Simulation summary

(NO2)SbF6 in Cmmm / HSE06 with spin-orbit coupling / valence-band-edge valley splitting calculated with HSE06: 0.000 meV / Rashba character of the spin texture around the conduction band minimum in HSE06: 0.00 % / HSE06 Rashba fraction of the VBM spin texture: 0.00 %
Cu2ZnSiTe4 in I-4 / HSE06 with spin-orbit coupling / valence-band-edge valley splitting calculated with HSE06: 0.000 meV / difference between the minimum direct gap and the fundamental gap (HSE06+SOC): 0.20 eV